Compound & Symmetry & System & Method & Mean atomic volume [Å3/atom] \\
\hline
PF$_3$ & Ama2 & (100) biaxial strain, ε = +1.5% & HSE06+D3 & 19 \\
ordered In$_{0.75}$Ga$_{0.25}$As$_{0.25}$Sb$_{0.75}$ & R3m & (10$\bar{1}$0) biaxial strain, ε = +1.6% & PBEsol & 32 \\